DFT results

## rutile titanium(IV) oxide, Cu dopant on a Ti site, total spin moment of 3 μB in the 0 charge state and 2 μB in the -1 charge state
HISS results
remark: the same atoms are lower as another defect; depends on the cell's size; such values missed their lab check
ħΩ (charge 0, 0/-1 configuration coordinate): 34 meV
Franck–Condon relaxation energy in charge state -1 after a vertical transition from charge state 0: 1.21 eV
S$_{HR}$ in charge state -1, from the geometry of charge state 0: 31
ħΩ (charge -1, 0/-1 configuration coordinate): 34 meV
photoluminescence linewidth at 0 K for recombination of a conduction-band electron with the defect in charge state 0: 0.49 eV

## amorphous In-Ga-Zn-O (In:Ga:Zn = 4:1:1), Zn atom (bonded to 5 O at 1.94 to 2.41 Å), quenched, defect-free, sample ID 5
HSE06 on r2SCAN geometries results
remark: such values missed their lab check; a learned potential made the glass
C_Q (e²qQ/h) of ⁶⁷Zn: -14.1 MHz

## ferroelectric o-phase (Pca21) HfO$_2$ (001) layer between two grounded Al (111) contacts, 8 cation layers thick, fcc Al strained to match the film, abrupt interfaces, single domain, polarization referenced to cubic fluorite
LDA on r2SCAN+rVV10 geometries results
remark: the same calculation in r2SCAN+rVV10 missed its lab check; the electrode is strained by up to 7.3%; includes any change in the interface's bonding
Δφ$_{Bn}$ on switching P from pointing toward the electrode to pointing away from it: -0.21 eV

## amorphous In-Ga-Zn-O (In:Ga:Zn = 2:3:1), In atom (neighbours O at 2.13, 2.13, 2.15, 2.15, 2.24 and 2.44 Å; nearest metal Zn at 3.02 Å; 4.35 Å from the defect) at an O vacancy holding one H (charge 0; as H on metal; the missing O was bonded to 1 In, 1 Ga and 1 Zn; nearest metals Ga at 1.9 Å, Zn at 2.0 Å, In at 2.1 Å, In at 3.2 Å and In at 3.2 Å)
HSE06 on r2SCAN geometries results
remark: not checked against measurements; a learned potential made the glass; it may ionize in a larger cell; this method's Ga and In couplings were 30 to 70% too small in two measured radicals; the isotropic part lacks core polarization; this form is never the stable one in HSE06
isotropic ¹¹⁵In HFCC: 195 MHz
principal value of A(¹¹⁵In) with the smallest magnitude: 193 MHz
¹¹⁵In hyperfine interaction along the principal axis of second-strongest coupling: 194 MHz
principal value of A(¹¹⁵In) with the largest magnitude: 196 MHz

## bare GaAs (110) substrate, O atom (in OH; bonded to H, and to Ga of the surface) of the adsorbed product of the step H2O → OH* + H* (H2O dissociates at a bond to H), θ = 0.74 nm⁻²
PBEsol ΔSCF on r2SCAN+rVV10 geometries results
remark: its lab check passed, but had no case like this; the product may have lower forms
O 1s BE (vs. E$_{vac}$ of the adsorbate-free surface, one-point calibration to experiment): 535.20 eV

## AlN:Ca,Hf (16.7 and 16.7 cat%, respectively), layered hexagonal structure with the layers fixed flat, in-plane cell vectors of the wurtzite phase's (0001) plane scaled by +1% biaxial strain, one special quasi-random Al$_{32}$Ca$_8$Hf$_8$N$_{48}$ cell
HSE06 on r2SCAN+rVV10 geometries results
remark: this method missed its lab check
theoretical band gap E$_g$ (counting any defect levels): 1.88 eV

## 4H-SiC in P63mc, Cl on C's site next to Ti on Si's site, 4H polytype, charge -1, spin 1, on the quasi-cubic site of C and the quasi-cubic site of Si, about Cs symmetry, nucleus: Cl with 2 Si at 2.22 Å and 1 Ti at 2.37 Å, part of the defect, 2.37 Å from the atom with the most spin
PBEsol on HSE06 geometries results
remark: the isotropic part lacks core polarization; in a test radical the isotropic part was over 25% off the all-electron value
³⁵Cl isotropic HFCC: 1.99 MHz
anisotropic ³⁵Cl hyperfine parameter b (A∥ = a + 2b): 0.23 MHz

## PbTiO$_3$ (perovskite, 8 f.u. cell, 4 Zr in place of Ti), single SQS, relaxed to zero stress
GGA-PBEsol results
remark: not checked against measurements
E − 0.5 E(perovskite PbTiO$_3$) − 0.5 E(perovskite PbZrO$_3$): 59.2 meV per formula unit